* Ru3PdAl4 (Im-3m): DFT (PBEsol) longitudinal speed of sound in a polycrystal 6.650 km/s, transverse speed of sound in a polycrystal 3.698 km/s, elastic Debye temperature 517.6 K
* CsNaZnO2 (C2/c): DD-r²SCANH calculated band gap 5.16 eV
* SrYAuSTe2 (Cmcm): DFT (PBEsol) (remark: doubtful) static dielectric constant 20.2
* Au2Ag8InSn (Cm): DFT (PBEsol) calculated band gap 0.00 eV
* MgAsPN4 (Cc): PET-MAD-S 1.6 (machine-learned potential) lowest optical phonon at the zone centre (negative if imaginary) 151.4 cm⁻¹
* SrCaLi2HfSe5 (Cm): DFT (PBEsol) electron effective mass 0.37 electron masses
* RuAl5 (P4/mmm): r2SCAN meta-GGA calculated band gap 0.00 eV
* Zr2TiZn (P4/mmm): DFT (PBEsol) bulk modulus 108 GPa